## Ba<sub>2</sub>TeBr<sub>2</sub> (P-3m1)
r2SCAN+rVV10 results
n(Ba 5p) per atom summed over filled states: 6.0
centroid of the occupied Ba 5p PDOS (E<sub>VBM</sub> = 0): -12.23 eV
n(Te 5s) per atom summed over filled states: 1.9
centroid of the occupied Te 5s PDOS (E<sub>VBM</sub> = 0): -8.76 eV
n(Te 5p) per atom summed over filled states: 5.4
centroid of the occupied Te 5p PDOS (E<sub>VBM</sub> = 0): -0.32 eV

## SrIn<sub>2</sub>As<sub>2</sub>O<sub>7</sub> (R32)
DFT-r2SCAN results
n(As 4p) per atom summed over filled states: 1.7
centroid of the occupied As 4p PDOS (E<sub>VBM</sub> = 0): -3.62 eV
n(O 2p) per atom summed over filled states: 5.0
centroid of the occupied O 2p PDOS (E<sub>VBM</sub> = 0): -2.67 eV

## TiCoZnAl (F-43m)
DFT-r2SCAN results
n(Ti 3d) per atom summed over filled states: 3.2
occupied Ti 3d band center relative to the Fermi level: -2.06 eV
n(Co 3d) per atom summed over filled states: 8.0
occupied Co 3d band center relative to the Fermi level: -2.10 eV
n(Zn 3d) per atom summed over filled states: 9.9
occupied Zn 3d band center relative to the Fermi level: -8.04 eV

## HfP<sub>2</sub>O<sub>7</sub> (P-1)
DFT-r2SCAN results
n(Hf 5d) per atom summed over filled states: 1.7
centroid of the occupied Hf 5d PDOS (E<sub>VBM</sub> = 0): -3.78 eV
n(P 3p) per atom summed over filled states: 1.1
centroid of the occupied P 3p PDOS (E<sub>VBM</sub> = 0): -5.12 eV
n(O 2p) per atom summed over filled states: 5.0
centroid of the occupied O 2p PDOS (E<sub>VBM</sub> = 0): -2.67 eV

## CaPaMo2O8 (I-4)
r2SCAN+U results
n(Pa 6d) per atom summed over filled states: 1.5
centroid of the occupied Pa 6d PDOS (E<sub>VBM</sub> = 0): -5.50 eV
n(Pa 5f) per atom summed over filled states: 1.4
centroid of the occupied Pa 5f PDOS (E<sub>VBM</sub> = 0): -3.74 eV
n(Mo 4d) per atom summed over filled states: 3.6
centroid of the occupied Mo 4d PDOS (E<sub>VBM</sub> = 0): -4.78 eV

## YAlSe3 (Cm)
r2SCAN+rVV10 results
n(Y 4d) per atom summed over filled states: 1.8
n(Al 3p) per atom summed over filled states: 1.7
n(Se 4p) per atom summed over filled states: 4.6
centroid of the occupied Se 4p PDOS (E<sub>VBM</sub> = 0): -2.08 eV

## C7H7NS4W (P-1)
r2SCAN+rVV10 results
n(C 2p) per atom summed over filled states: 2.8
centroid of the occupied C 2p PDOS (E<sub>VBM</sub> = 0): -5.39 eV
n(S 3p) per atom summed over filled states: 4.3
centroid of the occupied S 3p PDOS (E<sub>VBM</sub> = 0): -2.02 eV

## La<sub>8</sub>GaBi<sub>5</sub> (I-4)
r2SCAN+rVV10 results
n(La 5d) per atom summed over filled states: 2.1
occupied La 5d band center relative to the Fermi level: -1.91 eV
n(La 4f) per atom summed over filled states: 0.1
occupied La 4f band center relative to the Fermi level: -1.49 eV
n(Ga 4s) per atom summed over filled states: 1.2
occupied Ga 4s band center relative to the Fermi level: -5.65 eV

## KIr2F11 (I4/mcm)
DFT-r2SCAN results
n(K 3p) per atom summed over filled states: 6.0
centroid of the occupied K 3p PDOS (E<sub>VBM</sub> = 0): -11.13 eV
n(Ir 5d) per atom summed over filled states: 6.0
centroid of the occupied Ir 5d PDOS (E<sub>VBM</sub> = 0): -4.70 eV
n(F 2p) per atom summed over filled states: 5.5
centroid of the occupied F 2p PDOS (E<sub>VBM</sub> = 0): -4.25 eV

## CoSbP (Pbca)
DFT-r2SCAN results
n(P 3p) per atom summed over filled states: 3.5
centroid of the occupied P 3p PDOS (E<sub>VBM</sub> = 0): -3.85 eV

## LiRuIn<sub>2</sub> (Fm-3m)
DFT-r2SCAN results
n(Ru 4d) per atom summed over filled states: 7.7
occupied Ru 4d band center relative to the Fermi level: -1.71 eV
n(In 5s) per atom summed over filled states: 1.1
occupied In 5s band center relative to the Fermi level: -6.27 eV
n(In 5p) per atom summed over filled states: 2.1
occupied In 5p band center relative to the Fermi level: -3.38 eV

## CsAuPSeS<sub>2</sub> (C2/m)
r2SCAN+rVV10 results
n(Cs 5p) per atom summed over filled states: 6.0
centroid of the occupied Cs 5p PDOS (E<sub>VBM</sub> = 0): -7.47 eV
n(Au 5d) per atom summed over filled states: 9.6
centroid of the occupied Au 5d PDOS (E<sub>VBM</sub> = 0): -3.07 eV
n(P 3p) per atom summed over filled states: 3.0
n(Se 4p) per atom summed over filled states: 4.6